* amorphous form of InGaZnO4, Zn atom (neighbours O at 1.88, 1.91, 1.98 and 2.06 Å; nearest metal In at 2.92 Å; 2.21 Å from the defect) at interstitial H (charge +1; as a hydroxyl; nearest metals Zn at 2.2 Å, In at 2.5 Å, In at 2.6 Å, Ga at 2.6 Å and In at 2.7 Å): LAK on r2SCAN geometries (remark: such values missed their lab check; a learned potential made the glass) ⁶⁷Zn C_Q -26.3 MHz, EFG asymmetry parameter η 0.66
* wet-etch step in which aqueous HF2⁻ breaks the Si-O bond of the SiO2 cluster model Si(OH)3-OSi(OH)3, plus 4 explicit H2O, etchant conc. 1 M, proceeding associatively: r2SCAN-D4/SMD//B3LYP-D4 (remark: this method missed its lab check) Gibbs free energy of the reactant complex relative to the separated reactants at 25 °C -19.4 kJ/mol, G_rel of the 1st TS (forming Si–F bond, 25 °C, zero at separated reactants) 24.5 kJ/mol, Gibbs free energy of the intermediate (adduct) relative to the separated reactants at 25 °C 4.2 kJ/mol, ΔG(TS2, Si–O cleavage + H transfer) vs. separated reactants at 25 °C 15.9 kJ/mol, Gibbs free energy of the product complex relative to the separated reactants at 25 °C -22.8 kJ/mol
* wurtzite AlN (P63mc), interstitial Mo: DD-RSH-CAM (remark: a lower state may be missing; a further charge may be stable; this method missed its lab check) lower end of the stable charge-state range 0.00 e
* bare (010) surface of NiSi (space group Pnma, b < a and b < c), surface Ni atom (bonded to H and 4 Si, and to Si of the adsorbate; 0.1 Å above the adsorbate-free surface's top heavy atom) beside reacted trisilylamine (split into H7NSi3 (on Ni and Si), H (on Si) and H (on Ni)), surface concentration Γ = 0.89 nm⁻²: r2SCAN on r2SCAN+rVV10 geometries (remark: the thin slab distorts; the surface is metastable, as it has a lower form; other products may be lower) Bader atomic charge q(Ni) in the electronic ground state -0.38 e, final-state Bader charge of Ni, including the core-hole charge -0.01 e
* gaseous MgH(NH2), name: amidohydridomagnesium: B2GP-PLYP-D3(BJ)//ωB97X-D3(BJ) (remark: not checked against measurements; the ion is at best metastable) electron affinity (adiabatic) 0.09 eV, first VDE of the corresponding monoanion 0.62 eV
* aqueous cleavage of the In-O bond of In(OH)2(H2O)-OSi(OH)3 (a cluster model of a silicate of In) by acid hydrolysis with H3O⁺, 3 additional explicit water molecules, 1 M etchant, hydrolysis: B3LYP-D4/C-PCM (remark: this method missed its lab check; the metal has fewer neighbors than in many solids, so may react far more easily than its film; the metal may hold too few waters; ωB97M-V's barriers on metals are below measured ones; forms with a further bridge, which can be much lower, were left out) rise in G at 25 °C evaluated between the same two points as the ωB97M-V barrier 38.8 kJ/mol
* ZrSi (No. 63): RPBE + defect scattering theory (remark: not checked against measurements; this defect holds the excess only below a site fraction of about 7e-11 at 400 °C) ρ0 per at.% excess Si (dilute limit, Zr vacancies) 108 uOhm cm
* the gas-phase dissociative ionization e⁻ + SeO2Cl → SeOCl⁺ + O + 2 e⁻: B2GP-PLYP-D3(BJ)//ωB97X-D3(BJ) (remark: not checked against measurements) thermodynamic energy threshold E_thr at 0 K 11.78 eV
* splitting of surface-bound Ta(HI)NI2 into surface-bound TaNI2 and HI on the nitrogen-terminated (10-11) face of the epsilon phase of TaN: rev-vdW-DF2 (remark: this method missed its lab check; the saddle is mainly another motion than the bond's breaking; further bonds break past the saddle) activation energy from the adsorbed reactant 0.23 eV
* layered hexagonal (held flat) Al0.83Sc0.17N with Lu on 16.7% of the cation sites, stress-free, one quasi-random Al32Sc8Lu8N48 cell: DFT (LDA) (remark: not checked against measurements) a-axis lattice parameter 3.434 Å, cell length c 4.313 Å
* InGaZnO4 in the R3m structure with 11.1% Zr occupancy of the Ga positions (dopant density 1.4×10²¹ cm⁻³), crystalline, Ga and Zn in distinct layers, ordered neutral dopants, lattice constants fixed at pristine r2SCAN values, SOC neglected: LAK on r2SCAN geometries (remark: not checked against measurements) free-electron density normalized to the dopant density (n/N_dop) 1
* OH-terminated α-cristobalite SiO2(101) with 4.9 single Si-OH groups per nm², band of the O-H stretch of hydrogen-bonded OH bonded to Si (the higher in wavenumber of 2 such; one mode per cell) at the reacting site after the step O-H* + Hf(OMe)4 → O-Hf(OMe)3* + MeOH, 1.6 nm² per periodic cell: DFT (PBEsol) (remark: the product may have lower forms) d_avg of the bonds involved in the stretching mode 0.997 Å
* gas-phase dissociative electron attachment e⁻ + Ti(MeCp)Cl3 → Ti(MeCp)Cl2 + Cl⁻: PBE0-D3(BJ)//ωB97X-D3(BJ) (remark: not checked against measurements) thermodynamic energy threshold E_thr at 0 K 0.07 eV
* amorphous phase of In-Ga-Zn-O with 5:1:3 cation stoichiometry, O atom (bonded to 2 In, 1 Ga and 1 Zn; 2.43 Å from the defect) at an O vacancy holding one H (charge +1; as H on metal; the missing O was bonded to 1 Ga and 2 Zn; nearest metals Ga at 1.8 Å, Zn at 2.0 Å, Zn at 2.3 Å, Zn at 2.9 Å and Zn at 3.2 Å): DFT (r2SCAN) (remark: such values missed their lab check; a learned potential made the glass) oxygen-17 quadrupolar coupling C_Q -2.91 MHz, EFG asymmetry parameter η 0.24
* solid Hf(C8H14NO2)2(OtBu)2 (C8H14NO2 has SMILES CC1(C)COC(C(C)(C)[O-])=N1), molecular crystal, space group P21/c, Z = 4 in the primitive cell: r2SCAN-D4//rev-vdW-DF2 (remark: the same calculation in rev-vdW-DF2 missed its lab check on differences between like compounds) vibrationless sublimation energy Δ_subE at 0 K 120.1 kJ/mol, ΔH_sub(298 K) estimated as ΔE_static − 2RT 115.2 kJ/mol, D4 dispersion contribution to the static sublimation energy 84.4 kJ/mol
* gas-phase reaction GeMe3(OSiMe3) → GeMe3 + OSiMe3: PBE0-D3(BJ) R(Ge-O_LG) in the reactant, LG = leaving group 1.781 Å, total Wiberg-Mayer bond order to the leaving ligand 0.75, relaxed force constant of the dissociating bond 356 N/m, sum of Bader atomic charges over the leaving ligand in the reactant -0.69 e, vertical electronic dissociation energy (unrelaxed fragments) 464 kJ/mol